First-principles data

At the DFT (r2SCAN) level, CsCl-type RuSi (Pm-3m) shows a DOS near EF (about ±0.4 eV) of 0.136 states/eV per atom.
According to hybrid DFT (HSE06), Fe substituting for Cu (site 1 of 3) in γ-CuMoO4 (P-1) (1 in 6) (remark: doubtful) has a largest atomic spin magnetic moment of 3.751 μB.